Computed values

ZnHgHf$_{2}$O$_{6}$ in R32, #155, (1+1) SL by PBE0@PBE → theoretical E$_{g}$ 4.2 eV
In2Ga2P2BiSb in P3m1, 1 + 1 superlattice by DFT-LDA → theoretical E$_{g}$ 0.0 eV
Al$_{2}$SbBi in P-4m2, #115 by DFT-LDA → theoretical E$_{g}$ 0.4 eV
MoSe2, sheet, two layers, turned 180°, Se over Se by rev-vdW-DF2 → theoretical E$_{g}$ 1.4 eV
2H delafossite CuGaO$_{2}$ by DFT-LDA → theoretical E$_{g}$ 0.9 eV [experiment: CuGaO2 (delafossite): optical gap 3.6 eV (direct absorption edge)]
CdHgZnSe$_{3}$ in P3m1, #156 by PBE+D3(BJ) (remark: doubtful: so small a gap may close between the k-points) → theoretical E$_{g}$ 0.1 eV
HgZnSeS in P3m1, #156 by HSEsol → theoretical E$_{g}$ 1.1 eV
hexagonal InGaO$_{3}$ in P6$_{3}$/mmc, #194 by DFT (PBEsol) → theoretical E$_{g}$ 1.7 eV [experiment: InGaO3 (β-Ga2O3 type, C2/m): band gap 3.3 eV (approximate)]
Sn$_{2}$SiGeC$_{4}$ in P3m1, #156, (1+1) SL by GW (G₀W₀@PBE) → theoretical E$_{g}$ 1.8 eV
RbAu$_{3}$PI in P3m1, #156 by AM05 (remark: doubtful: the gap is so narrow that the bands may be crossed or inverted) → theoretical E$_{g}$ 0.1 eV
Mg2TeSe in P4/mmm, 1 + 1 superlattice by HSE06@PBE → theoretical E$_{g}$ 1.4 eV
FeCoB$_{2}$ in Pmma, #51, (1+1) SL by DFT (PBE) → theoretical E$_{g}$ 0.0 eV
GeSe, isolated sheet, bilayer, 0° twist, Ge atop Ge by DFT-LDA → theoretical E$_{g}$ 0.9 eV
Sb$_{2}$SeTe$_{2}$, isolated sheet, two monolayers stacked with a 180° twist, selenium above deeper-lying tellurium by HSE06@PBE → theoretical E$_{g}$ 0.6 eV
Fe2MnNiB4 in Pm, monoclinic, 1 + 1 superlattice by DFT (PBE) → theoretical E$_{g}$ 0.0 eV
CdHgZn2Se2Te2 in Pmm2, 2 + 2 superlattice by rev-vdW-DF2 → theoretical E$_{g}$ 0.0 eV
CsSnClIBr in Pmmm, #47, (1+1) SL by HSE06@PBE → theoretical E$_{g}$ 1.9 eV
hcp Al in P63/mmc by DFT (PBE) → theoretical E$_{g}$ 0.0 eV [experiment: Al (phase not stated): band gap 0 eV (a metal, no gap)]
Cd4BiAsCl2 in P3m1, 2 + 2 superlattice by DFT (PBE) → theoretical E$_{g}$ 0.0 eV
SiS2-type BeBr$_{2}$ by DFT-LDA → theoretical E$_{g}$ 4.9 eV
Bi$_{2}$Se$_{2}$Te, isolated sheet by r2SCAN meta-GGA → theoretical E$_{g}$ 1.5 eV
GeBiSbSe4, sheet, two layers, turned 180°, Se over Se by DFT-LDA → theoretical E$_{g}$ 0.0 eV
WGeSi in Cmcm by r2SCAN meta-GGA → theoretical E$_{g}$ 0.0 eV
MgSiS$_{3}$ in Cc, #9 by GLLB-SC → theoretical E$_{g}$ 4.9 eV